Computed values

| compound | space group | method | result |
|---|---|---|---|
| Ga2AlN3 | Imm2 | r²SCAN | lattice thermal conductivity in its best direction at 300 K by the Boltzmann equation in r2SCAN 149.62 W/(m K); rise in the lattice thermal conductivity in r2SCAN at 300 K with one isotope of each element 7.9 % |
| CoBe2 | Cmcm, orthorhombic | r²SCAN | volume 8.3 Å³/atom |